According to r²SCAN+rVV10, the band of the C-H stretch of CH3 bonded to N (the lower in wavenumber of 2 such; one mode per cell) at the reacting site after the step SiMe3(NMe2) → SiMe3* + NMe2* on clean Al(111) surface (computational cell 1.1 nm² in area) (remark: the product may have lower forms) has a mean length of the stretching bonds of 1.104 Å and a Cartesian force constant between the bond's two atoms (along the bond) of 26.5 eV/Å².